DFT results

r2SCAN+U+rVV10 run on ordered Cs0.5Rb0.5CoBr4 (No. 2) finished: per-atom electron population of the occupied Cs(5p) states = 6.0, barycentre of the filled part of the Cs 5p band referenced to the valence band edge E_v = -6.48 eV, per-atom electron population of the occupied Rb(4p) states = 6.0, barycentre of the filled part of the Rb 4p band referenced to the valence band edge E_v = -9.23 eV, per-atom electron population of the occupied Co(3d) states = 7.1, barycentre of the filled part of the Co 3d band referenced to the valence band edge E_v = -4.22 eV
r2SCAN+rVV10 run on LaYSe3 (No. 62) finished: 11 component of the elastic stiffness tensor in Voigt notation = 93.3 GPa, 12 component of the elastic stiffness tensor in Voigt notation = 54.5 GPa, 13 component of the elastic stiffness tensor in Voigt notation = 56.1 GPa, 22 component of the elastic stiffness tensor in Voigt notation = 132 GPa, 23 component of the elastic stiffness tensor in Voigt notation = 50.5 GPa, 33 component of the elastic stiffness tensor in Voigt notation = 96.0 GPa